DFT results

When an aluminum–aluminum defect pair (Al_Si–Al_Si) in β-SiC (3C polytype, charge -1, spin 1/2, about C2v symmetry, nucleus: Si with 4 C at 1.83 to 1.89 Å, 1.83 Å from the atom with the most spin, mean of 2 alike) is calculated with DD-PBE0 on HSE06 geometries, the net spin on the atom (in its Voronoi cell) is 0.002 electrons. We ran r2SCAN on HSE06 geometries on Nb on Hf's site next to interstitial F in monoclinic HfO2 (P21/c) (charge +1, spin 1/2, about C1 symmetry, nucleus: Hf with 7 O at 2.06 to 2.22 Å, 2.18 Å from the atom with the most spin) and found that its net spin on the atom (in its Voronoi cell) is -0.014 electrons.